Computed values

Crystal	System	Functional	Remark	Result
splitting of surface-bound CH₃OH into surface-bound CH₃O and H on the molybdenum (110) surface already carrying 2.3 cyclopentadienyl ligands per square nanometer	lateral cell area: 1.75 nm²	RPBE//rev-vdW-DF2	the barrier may be too high, as the path starts above the reactants' lowest state; the clean surface's cell may differ in width	transition-state energy relative to that on the clean surface, both referenced to the gas phase 0.43 eV
amorphous In-Ga-Zn-O (In:Ga:Zn = 2:1:1)	O atom (bonded to 1 In and 3 Zn; to 1 In, 1 Ga and 2 Zn without the defect; 2.88 Å from the defect) at an O vacancy holding one H (charge -1; as H on metal; the missing O was bonded to 1 In, 1 Ga and 1 Zn; nearest metals Zn at 1.9 Å, In at 2.2 Å, Ga at 2.4 Å, Ga at 3.0 Å and Ga at 3.4 Å)	r²SCAN	such values missed their lab check; a learned potential made the glass; metals trap two of the electrons, and in HSE06 such forms are almost never as stable as charge +1; includes a lasting rearrangement of the glass	electric quadrupole coupling constant C_Q of the O-17 nucleus 4.18 MHz; asymmetry η_Q of the quadrupole coupling tensor 0.60
gaseous RuH2(PF3)2	name: dihydridobis(trifluorophosphine)ruthenium	ωB97M-V//ωB97X-D3(BJ)	not checked against measurements; spin-contaminated	anion vertical detachment energy 4.07 eV
gas-phase reaction CH3CH(CH3)NCHCHNC(CH2)CH3 → CH3CHNCHCHNC(CH2)CH3 + CH3	-	PBE0-D3(BJ)	-	ΔH_r(T = 298 K) 273.0 kJ/mol; ΔS_rxn (298 K, 1 bar) 168 J/(mol K)
gaseous SnMe(NMe2)	name: (dimethylamido)(methyl)tin	ωB97M-V without VV10//ωB97X-D3(BJ)	-	dipole moment 0.50 D
Cu diffusing along the (10-12)[1-210] STGB of hcp Ru	-	r²SCAN	this method missed its lab check	E_seg relative to the most stable bulk Ru site (negative = bound) -0.57 eV
reaction Ir(C2H4)(Cp)* → Ir(C2H4)* + (Cp)* on Ir(211)	-	rev-vdW-DF2	this method missed its lab check; no saddle, as the path falls straight to the products	forward barrier on the proposed reaction coordinate, measured from the adsorbed reactant 0.03 eV
ring opening of cyclic C6* to a C6* chain on the Si-terminated NiSi₂(111) surface	chain-C6: a chain of bare carbon atoms, ring-C6: a ring of bare carbon atoms	harmonic transition-state theory on RPBE//rev-vdW-DF2	the surface itself rearranges	decadic logarithm of the forward rate coefficient in s⁻¹ at 200 °C 7.0; decadic logarithm of the forward rate coefficient in s⁻¹ at 300 °C 8.1; decadic logarithm of the forward rate coefficient in s⁻¹ at 400 °C 8.9; decadic logarithm of the backward rate coefficient in s⁻¹ at 300 °C -4.3
W_Hf at the 180° domain wall on (010) in polar orthorhombic HfO₂ (space group Pca2_1)	tetragonal order parameter of opposite sign on the two sides, polar layers in registry, local Pbca stacking, charge q = +2, defect at (0, 0, 0) referred to the nonpolar parent cell, 106 Å² of wall per defect, wall moves by O shifting across the cation plane	LDA on r²SCAN+rVV10 geometries	not checked against measurements; uncorrected for its images' field, which can attract the wall	energy barrier for the domain wall to step through the defect in the easier direction 1.640 eV; E_b (wall step through the defect, harder direction) 1.653 eV; largest overall uphill energy for the domain wall to get past the defect, easier of the two directions 1.730 eV; overall migration barrier of the domain wall past the defect in the harder direction 1.731 eV
AlI* → Al* + I* on Al₃Sc(111) (Al/Sc termination)	-	harmonic transition-state theory on RPBE//rev-vdW-DF2	-	decadic logarithm of the forward rate coefficient in s⁻¹ at 200 °C 9.0; decadic logarithm of the forward rate coefficient in s⁻¹ at 300 °C 9.6; decadic logarithm of the forward rate coefficient in s⁻¹ at 400 °C 10.0; log10(k_rev/s⁻¹) at 300 °C, per site at unit coverages 10.2; log10 of the reactive sticking coefficient at 300 °C 0.0
hydrogenated amorphous Si network (H₁₂Si₁₀₈) in which 10% of the atoms are H	reaction Si-Si + H2 → Si-H + H-Si of one molecule with one Si-Si bond, at a 2.44 Å bond chosen as representative, where the Si under attack is bound to 4 Si and the departing Si to 4 Si, the latter's back bonds at 99°, 107° and 132° to the bond	PBE0-D3(BJ) on r²SCAN+rVV10 geometries	the same calculation in r2SCAN+rVV10 missed its lab check on reaction energies; a learned potential made the glass; some cells of the glass have a lower form	energy of the product minus that of the free molecule plus the empty glass 0.59 eV
two-atom system of uncharged Rb and Rh in free space	lowest electronic state found, head-on collision, vs. center-of-mass energy	scalar-relativistic CCSD(T)	not checked against measurements	distance of closest approach at 1 eV 1.886 Å; distance of closest approach at 3 eV 1.783 Å; distance of closest approach at 10 eV 1.598 Å; distance of closest approach at 30 eV 1.386 Å; distance of closest approach at 100 eV 1.131 Å; distance of closest approach at 300 eV 0.905 Å
interstitial F in the subsurface of Si-terminated tetragonal WSi₂(112)	1.2 × 10¹⁴ F atoms/cm², most stable position in the 2.15–4.3 Å depth range	rev-vdW-DF2	this method missed its lab check on pure metals; metastable, as a structure with a displaced host atom lies lower	solution energy E_sol of F relative to HF(g) − ½ H₂(g) (E_sol < 0 exothermic) 4.35 eV; energy referenced to fluorine adsorbed on the surface 6.17 eV
amorphous In-Ga-Zn-O (In:Ga:Zn = 1:1:2)	O atom (neighbours Ga at 1.86 Å (which has 4 O), Zn at 2.09 Å (3 O), In at 2.12 Å (6 O), Zn at 2.13 Å (4 O); 3.5 Å from the defect) at an O vacancy (charge 0; the missing O was bonded to 3 In and 1 Zn; nearest metals In at 1.8 Å, Zn at 1.8 Å, In at 2.2 Å, In at 2.9 Å and Zn at 3.7 Å), 1 eV broadening applied, energy calibrant: measured ZnO peak	r²SCAN with half a core hole	such values missed their lab check; a learned potential made the glass	oxygen K-edge photoabsorption onset (defined by σ reaching 0.25 Mb) 532.63 eV; intensity-weighted mean energy of the O K-edge absorption (528–548 eV) 538.67 eV; O K-edge XANES peak energy (peak 1 of 2) 536.0 eV; energy position of oxygen K-edge XANES peak 2 of 2 539.7 eV
amorphous In-Ga-Zn-O (In:Ga:Zn = 1:3:6)	Zn atom (neighbours O at 1.86, 1.90, 1.92 and 2.28 Å; nearest metal Zn at 2.89 Å; 2.9 Å from the defect) at interstitial H (charge 0; as H on metal; nearest metals Zn at 1.8 Å, Ga at 2.8 Å, Zn at 2.9 Å, Zn at 3.0 Å and Zn at 3.2 Å)	r²SCAN	a learned potential made the glass; the structure isn't a minimum in HSE06; this form is never the stable one in HSE06	atomic s spin population ρ_s in the PAW sphere -0.001 electrons; l = 1 projected spin population in the atom's PAW augmentation sphere -0.001 electrons; l = 2 spin population in the atom's PAW augmentation sphere 0.000 electrons
InGaZnO₄ in a low-density amorphous state at 4.75 g/cm³	H atom (neighbours Ga at 1.64 Å (which has 3 O), In at 2.11 Å (4 O); nearest O at 2.66 and 2.85 Å) at an O vacancy holding two H (charge +2; as one H on metal and a hydroxyl; the missing O was bonded to 1 In, 1 Ga and 1 Zn; nearest metals Ga at 1.8 Å, In at 2.1 Å, Zn at 2.6 Å, Ga at 3.1 Å and Zn at 3.8 Å)	LAK on r²SCAN geometries	such values missed their lab check, which had only other elements; a learned potential made the glass	²H quadrupole coupling constant C_Q 0.070 MHz; asymmetry η_Q of the quadrupole coupling tensor 0.14